DFT results

compound	case	functional	remark	summed spin population Σρ(Sc) [electrons]	summed spin population Σρ(Si) [electrons]
c-Si	substitutional Sc dopant, charge 0, spin 1/2, about Cs symmetry	r2SCAN on HSE06 geometries	sensitive to the k-mesh	0.19	0.81